Computed values

We ran DFT (r2SCAN) on an O vacancy near the Al₂O₃/As-terminated GaAs(001) interface (a-Al₂O₃, 4.7 Å from interface 1 = upper As-terminated GaAs(001) surface in contact with Al₂O₃, 2×Al coordination) (remark: one site in one model; one charge is only metastable; a lower structure may be missing; the same calculation in HSE06 missed its lab check) and found that its +2/+1 trap level above the GaAs valence band edge is -0.50 eV and its +2/0 trap level above the GaAs valence band edge is -0.83 eV.